Within rev-vdW-DF2, CrS2 [P-3m1] (+1.6% biaxial strain in the (0001) plane) is found to have a lattice constant a of 3.363 Å, a lattice constant c of 5.228 Å, a density of 3.766 g/cm³, a mean distance to the nearest neighbour of 2.350 Å, a shortest distance from S to its first shell of neighbours of 2.350 Å and a longest distance from S to its first shell of neighbours of 2.350 Å.
AlF5Ni [C2/m] (biaxial ε_∥ = -0.8%, (001) plane) was studied in PBEsol, where its longest distance from Al to its first shell of neighbours equals 1.836 Å and its strain normal to the (001) plane equals 0.168 %.